## β-Si3N4 (P63/m), Ge on N's site, charge 0, spin 1/2, on the N site with 3 Si at a mean 1.73 Å, about C3h symmetry, nucleus: Si with 3 N at 1.71 to 1.73 Å and 1 Ge at 2.14 Å, 2.14 Å from the atom with the most spin, mean of 3 alike
PBEsol on HSE06 geometries results
remark: this charge is never the stable one; the isotropic part lacks core polarization
isotropic ²⁹Si hyperfine coupling a: 22.2 MHz
axial ²⁹Si hyperfine coupling b (A∥ = a + 2b): 1.33 MHz

## diamond cubic Si, Cᵢ, charge -1, spin 1/2, about Cs symmetry, nucleus: Si with 4 Si at 2.37 to 2.44 Å, 3.36 Å from the atom with the most spin
PBEsol on HSE06 geometries results
remark: the isotropic part lacks core polarization
isotropic ²⁹Si hyperfine coupling a: -50.5 MHz
axial ²⁹Si hyperfine coupling b (A∥ = a + 2b): 1.13 MHz